First-principles data

According to r²SCAN, N_O in amorphous In-Ga-Zn-O (In:Ga:Zn = 2:2:1) (in place of an O atom that had three In nearest neighbors at 2.05, 2.07 and 2.14 Å) (remark: a learned potential made the glass; not checked against measurements, and a related check on crystals missed; a single hole may be bound too weakly; one site in one model) has a (+1/0) thermodynamic transition level below the conduction band edge of 0.56 eV, a (0/-1) thermodynamic transition level below the conduction band edge of 0.57 eV, a (+1/0) thermodynamic transition level above the valence band edge of 0.74 eV and a (0/-1) thermodynamic transition level above the valence band edge of 0.74 eV.
According to harmonic transition-state theory on RPBE//rev-vdW-DF2, the H-transfer step from adsorbed CH3CH2C(O)CHCCHC to the Ru(0001) surface, CH3CH2C(O)CHCCHC* → CH3CHC(O)CHCCHC* + H* has a log10 k_fwd (s⁻¹) at 200 °C of 8.6, a log10 k_fwd (s⁻¹) at 300 °C of 9.3, a log10 k_fwd (s⁻¹) at 400 °C of 9.9 and a log10 of the reverse rate coefficient in s⁻¹ per surface site at 300 °C, for unit coverages of the reacting species of 9.1.
At the rev-vdW-DF2 level, the fragmentation of surface-bound Al(N(CH3)2)(Cp) into the adsorbates Al(Cp) and N(CH3)2 on NiAl(110) terminated by aluminum and nickel shows a stretched Al-N bond length in the TS geometry (bond breaking) of 2.98 Å, a ν_imag of the transition state (magnitude, slab frozen) of 100 cm⁻¹, a net atomic Bader charges summed over the adsorbate in the transition state of 0.04 e and a ZPE correction to E_a,fwd of -0.02 eV.
According to PBEsol on r²SCAN+rVV10 geometries, a free-standing (011) film of 8 cation layers cut from monoclinic (P21/c) Hf0.5Zr0.5O2 (Hf and Zr in alternate planes, with 1 × (O replaced by NH) on each face per 38 Å² cell) (remark: not checked against measurements) has a surface formation energy (mean of both faces, relative to the crystal and free NH3 and H2O at 0 K) of 2.0 J/m^2, an excess energy over the bulk monoclinic (P21/c) polymorph and free NH3 and H2O molecules at 0 K of 577.8 meV per cation and a surface functionalization energy per O replaced by NH (from the bare film, reactant NH3, byproduct H2O, negative if downhill) of 0.965 eV.
According to r²SCAN-D4/SMD//B3LYP-D4 with 12 explicit outer waters, the complexation reaction [La(H2O)9]³⁺ + C6H4O2²⁻ = [La(C6H4O2)(H2O)6]⁺ + 3 H2O in water (ligand, in any protonation state: catecholate) (remark: the same calculation in ωB97M-V/SMD missed its lab check; the method's mean absolute error on like measurements is 1.9 log units) has a binding constant expressed as log10 K at 25 °C of 11.5.
At the r²SCAN level, polar orthorhombic (Pca21) Hf0.5Zr0.5O2 with Sn on 6.25% of the cation sites (zero external stress, single Hf15Zr15Sn2O64 SQS cell, concerted ferroelectric switching via tetragonal geometry) (remark: the same calculation in r2SCAN+rVV10 missed its lab check; real films switch at far lower fields) shows a homogeneous-switching coercive field from the path's steepest slope, forward of 15.1 MV/cm and an intrinsic E_c from the steepest slope of the path (backward) of 14.2 MV/cm.
According to harmonic transition-state theory on r²SCAN+rVV10//rev-vdW-DF2, the reaction CH3NH* → CH3N* + H* on Si-terminated PtSi(011) (axes b < a < c) (remark: the same calculation in rev-vdW-DF2 missed its lab check on barriers; the surface itself rearranges) has a log10 of the reverse rate coefficient in s⁻¹ per surface site at 300 °C, for unit coverages of the reacting species of 2.7.
According to scalar-relativistic PBE0, a neutral Cl atom interacting with a neutral Pt atom in vacuum (lowest potential curve found, separated-atom asymptote set to zero) (remark: not checked against measurements) has an interaction potential at an internuclear distance of 0.3 Å of 7712.1 eV, an interaction potential at an internuclear distance of 0.35 Å of 5176.2 eV, an interaction potential at an internuclear distance of 0.4 Å of 3585.0 eV, an interaction potential at an internuclear distance of 0.45 Å of 2532.4 eV, an interaction potential at an internuclear distance of 0.5 Å of 1828.5 eV and an interaction potential at an internuclear distance of 0.6 Å of 1018.5 eV.
According to LDA, a rutile-type TiO2–SnO2 superlattice with (001) interfaces (5 and 1 cation planes in turn, stress-free, space group Cmcm, the ideal rutile cell's axes a ≤ b) (remark: the same calculation in r2SCAN+rVV10 missed its lab check; the rutile cell can't hold a distortion that may lower it; undoped rutile TiO2 comes out much too soft) has a wavenumber of the soft transverse optical phonon polarised along a of 52 cm⁻¹, a frequency of the b-polarised soft phonon of 52 cm⁻¹, a soft-mode frequency along the c axis of 69 cm⁻¹, a fractional soft-mode contribution to ε_ion along a of 0.49, a relative contribution of the soft mode to the lattice dielectric constant along b of 0.49 and a relative contribution of the soft mode to the lattice dielectric constant along c of 0.12.
At the HSE06 level, Zn on Si's site in diamond cubic Si (space group Fd-3m) (charge 0, spin 1, about C3v symmetry, nucleus: Si with 1 Zn at 2.34 Å and 3 Si at 2.34 Å, 2.34 Å from the atom with the most spin) (remark: the ground state is unsure; sensitive to the k-mesh) shows a spin-up minus spin-down electron count in the atom's Voronoi cell of 0.010 electrons, a net s-electron spin within the atom's projector augmented-wave sphere of -0.002 electrons, a p-projected spin magnetization within the atom's PAW sphere of 0.001 electrons and a d-orbital spin population in the atom's PAW sphere of 0.004 electrons.
At the r²SCAN+rVV10 level, CaZrO3 with the perovskite structure ((111) film, -2% epitaxial strain, P21/c structure) (remark: not checked against measurements) shows an average Ca bond length of 2.418 Å, a minimum bond length around Ca of 2.294 Å, a Ca-site ECoN of 6.3, a maximum Ca displacement from the ideal position of 0.32 Å, an average Zr bond length of 2.088 Å and a minimum bond length around Zr of 2.078 Å.
According to HSE06 + transition-state theory with a kT/h prefactor, oxygen vacancy (V_O) close to the interface between amorphous Al2O3 and amorphous SiO2 (0.6 Å into the amorphous Al2O3 from interface 1, total charge 0, reaction: the O vacancy + H2 → 2 H on its cations) (remark: one path at one site in one model; not checked against measurements) has a log₁₀ of the forward reaction rate (s⁻¹) including zero-point energy at 125 °C of 4.3, a log₁₀ of the forward reaction rate (s⁻¹) including zero-point energy at 400 °C of 8.1, a log10 k_r (s⁻¹, ZPE-corrected, T = 125 °C) of -9.2 and a log10 k_r (s⁻¹, ZPE-corrected, T = 400 °C) of 0.0.
According to r²SCAN, silicon nitride (space group P63/m, no. 176) (isostructural with β-Si3N4, uniaxial deformation normal to the (10-10) plane, Poisson contraction not allowed) has a true tensile stress at 24% strain of 15.1 GPa.
At the rev-vdW-DF2 level, the reaction MoO2Br2* → MoOBr2* + O* on Mo(110) precovered with 7.1 NH per nm² (1.12 nm² cell) (remark: the layer has a lower arrangement that the search missed; the layer rearranges into a higher form than its reference, and a lower one may exist; the search may have missed a lower arrangement of the layer) shows a stretched Mo-O bond length in the TS geometry (bond breaking) of 2.65 Å, a ν_imag of the transition state (magnitude, slab frozen) of 17 cm⁻¹, a net atomic Bader charges summed over the adsorbate in the transition state of -2.41 e and a ZPE correction to E_a,fwd of -0.02 eV.
According to PBEsol, hafnium tritelluride (space group P21/m, no. 11) (geometry optimized at the r²SCAN level, axis convention b < a < c) (remark: without dispersion, so weakly bound layers or chains may lie too far apart) has a ρ·λ (constant-MFP model, with ρ taken as 3/Tr σ) of 31.0 ×10⁻¹⁶ Ω m².
At the r²SCAN level, a Zn atom (bonded to 4 O; 3.95 Å from the defect) at interstitial H (charge +1; as a hydroxyl; nearest metals Ga at 2.4 Å, Ga at 2.5 Å, In at 2.5 Å, In at 2.6 Å and Zn at 3.3 Å) in amorphous-phase InGaZnO4 (remark: not checked against measurements; a learned potential made the glass; without the cell's charged background, about 0.2 eV higher per unit of positive charge; with the core hole its sign may differ) shows a Zn 1s XPS binding energy shift (initial-state approximation) referenced to the mean of all Zn sites in the defect-free film of -0.09 eV and an initial-state Zn 1s core-level binding energy shift relative to the same atom in the defect-free structure of 0.00 eV.
According to r²SCAN+rVV10, tetragonal (P42/nmc) Hf0.5Zr0.5O2 with In on 12.5% of the cation sites and Ta on 12.5% of the cation sites (stress-free, one quasi-random Hf12Zr12In4Ta4O64 cell) (remark: not checked against measurements; the tetragonal cell is distorted, and is tetragonal only on average) has a direction-averaged optical permittivity of 4.92.
At the LDA level, single-layer WSe2 encapsulated by one MoSe2 layer on each side in an AbA CaC AbA sequence (site letters run upward, cations lowercase and anions uppercase, layers constrained to equal in-plane lattice constants) (remark: not checked against measurements) shows an out-of-plane distance between the interfacial atomic planes of layers 1 and 2 from the bottom of 3.059 Å and an out-of-plane distance between the interfacial atomic planes of layers 2 and 3 from the bottom of 3.059 Å.
At the PBEsol on HSE06 geometries level, N on O's site next to interstitial H in anatase TiO2 (space group I41/amd) (charge +1, spin 1/2, about Cs symmetry, nucleus: O with 3 Ti at 1.93 to 1.98 Å, 3.09 Å from the atom with the most spin) (remark: this charge is never the stable one) shows a ¹⁷O Fermi contact term of -0.94 MHz, an electron–nuclear dipolar coupling constant T for ¹⁷O (A∥ = A_iso + 2T) of -1.79 MHz, a ¹⁷O NQCC of 0.58 MHz and a spin-up minus spin-down electron count in the atom's Voronoi cell of 0.010 electrons.
At the DD-PBE0 on HSE06 geometries level, As on O's site in monoclinic ZrO2 (space group P21/c) (charge 0, spin 1/2, on the O site with 3 Zr at a mean 2.09 Å, about C1 symmetry, nucleus: Zr with 6 O at 2.03 to 2.27 Å and 1 As at 2.83 Å, 2.83 Å from the atom with the most spin) (remark: this charge is never the stable one; the isotropic part lacks core polarization) shows a ⁹¹Zr dipolar hyperfine term T (A∥ = a_iso + 2T) of -3.38 MHz.
At the ωB97M-V/SMD//B3LYP-D4 level, aqueous F⁻ attack on cluster-modeled low-k organosilicate (Si(CH3)2F-OSiH3) with Si-O bond rupture (explicit solvation by 3 further H2O, 1 mol dm⁻³ etchant, by an associative mechanism) (remark: this method missed its lab check) shows an in vacuo electronic energy contribution to the free energy of activation at 25 °C of -53.1 kJ mol⁻¹, an implicit solvation term in ΔG‡ (25 °C) of 59.7 kJ mol⁻¹, a zero-point energy contribution to the Gibbs free energy of activation at 25 °C of 8.3 kJ mol⁻¹, a thermal enthalpy term ΔH‡_therm of the Gibbs energy of activation at 25 °C of -2.9 kJ mol⁻¹ and a contribution of the entropy of activation to ΔG‡ at 25 °C (−TΔS‡) of 60.0 kJ mol⁻¹.
At the RPBE on rescaled rev-vdW-DF2 geometries level, Cl in place of one Si atom 0.4 Å below the Sc-terminated ScSi(010) surface (axes c < a < b, Cl relaxes off the site) (remark: the same calculation in rev-vdW-DF2 missed its lab check on pure metals) shows a Cl-for-Si substitutional energy with μ(Cl) = E(HCl, gas) − ½E(H2, gas) and μ(Si) = E(solid Si) per atom of -0.73 eV.
According to PBE0-D3(BJ)//ωB97X-D3(BJ), dissociative electron capture by RuCl3(NH2) in the gas phase giving RuCl3 + NH2⁻ (remark: not checked against measurements) has a thermodynamic threshold (T = 0 K) of 1.85 eV.
At the r²SCAN+rVV10 + SOC level, P substituting for Mo in free-standing monolayer 2H-MoTe2 (remark: such values missed their lab check) shows a (+1/0) thermodynamic transition level above the valence band edge of -0.05 eV, a (+1/0) thermodynamic transition level below the conduction band edge of 1.09 eV, an absolute (+1/0) transition level (vacuum level = 0) of -4.99 eV, a (0/-1) thermodynamic transition level above the valence band edge of 0.61 eV, a (0/-1) thermodynamic transition level below the conduction band edge of 0.43 eV and an absolute (0/-1) transition level (vacuum level = 0) of -4.34 eV.